| formula | symmetry | system | method | remark | computed largest spacing between adjacent energy levels near the Fermi level [eV] |
|---|---|---|---|---|---|
| CaSbO4 | P-1 | F substituting for O (site 2 of 4), 1 in 16 | DD-PBE0 | doubtful | 2.580 |